At the optB88-vdW level, Lu substituting for Ca in CaCdPH [P63mc] (1 in 8) (remark: doubtful: it includes the strain energy of another functional's geometry) shows a ΔE_sub of 1.10 eV.
According to PET-OMAD-S (machine-learned potential), an aluminum atom occupying an indium lattice site (AlIn) in cubic intermetallic ZrNi₄In [F-43m] (1 in every 4 substituted) has a ΔE_sub of -0.60 eV.
According to DFT-HSE06, a neutral cobalt-site vacancy (VCo) in orthorhombic rubidium cobalt nickel sulfide (Rb₂Co₂NiS₄) [Fmmm] (36-atom supercell, referenced to the pure elements) (remark: doubtful: it includes the strain energy of another functional's geometry) has a formation energy of 2.24 eV.
At the OFR2 level, Pt substituting for Bi (next to 3 S) in Bi3Te2S [P-3m1] (1 in 18) (remark: doubtful: it includes the strain energy of another functional's geometry) shows a ΔE_sub of 1.36 eV.
At the MACE-MPA-0 (machine-learned potential) level, orthorhombic intermetallic Rh₈FeCo [Cmmm] shows a volume of 13.8 Å³/atom.
According to DFT (LDA), orthorhombic chromium gallium selenide (CrGaSe₃) [Cmc2₁] (remark: doubtful: it includes the strain energy of another functional's geometry) has a formation enthalpy of -0.50 eV per atom.
At the DFT-HSE06 level, the (10-11) surface of ZnBi2O6 [P-31m] (9.7 Å film) shows an electron affinity (EA) of 6.91 eV.
At the r2SCAN+SOC level, a neutral C vacancy (site 1 of 5) in TiSi3TaC5 [P3m1] (40-atom cell) shows a DOS within ~0.4 eV of EF of 0.184 states/eV per atom.